Computed values

[rev-vdW-DF2//r²SCAN+rVV10] hydroxylated α-cristobalite SiO2(101) with 4.9 single silanols per nm², reaction O-Hf(C5H5)(NMe2)2* + H → O-Hf(C5H5)(NMe2)(NMeCH2)* + H2 (hydrogen abstraction by a radical; following O-H* + HfCp(NMe2)3 → O-Hf(C5H5)(NMe2)2* + HNMe2; the grafted Hf is bonded to one O of the surface), cell cross-section 1.63 nm² parallel to the surface (remark: not checked against measurements): ΔE_ads before reaction (negative if bound) = -0.11 eV, overall reaction energy, from separated reactants to separated products = -0.79 eV, energy of reaction from isolated reactants to adsorbed products, before any product desorbs = -0.84 eV, E_des (product) = 0.05 eV
[rev-vdW-DF2//r²SCAN+rVV10] otherwise chlorine-covered silicon (001)-(2×1) surface, reaction SiH2Cl2(g) → SiH2Cl* + Cl* (dissociative adsorption) at the two atoms of one dimer (bare Si and bare Si), cell cross-section 2.36 nm² parallel to the surface (remark: not checked against measurements): ΔE_ads before reaction (negative if bound) = -0.64 eV, product energy referenced to the separated reactants = -2.09 eV
[RPBE//r²SCAN+rVV10] H-covered 4H-SiC(000-1) with bilayer steps, apart from the reacting sites, reaction PH3(g) → PH2* + H* (dissociative adsorption) at two neighbouring atoms of a step's edge (bare Si and bare Si), cell cross-section 2.62 nm² parallel to the surface (remark: not checked against measurements; a structure isn't fully relaxed; its electronic state is in doubt): ΔE_ads before reaction (negative if bound) = -0.18 eV, product energy referenced to the separated reactants = -2.40 eV
[rev-vdW-DF2//r²SCAN+rVV10] otherwise H-terminated GaN(0001), reaction NH3(g) + CH3* → NH2* + CH4(g) (exchange with a surface group; the molecule's H atom bonds to the surface group's C atom, and the rest of the molecule stays on the surface) at a surface B atom next to Ga, H on 3 of every 4 surface atoms, including a neighbouring Ga, 1.05 nm² slab cell (remark: not checked against measurements): ΔE_ads before reaction (negative if bound) = -1.71 eV, overall reaction energy, from separated reactants to separated products = -0.88 eV, energy of reaction from isolated reactants to adsorbed products, before any product desorbs = -1.05 eV, E_des (product) = 0.17 eV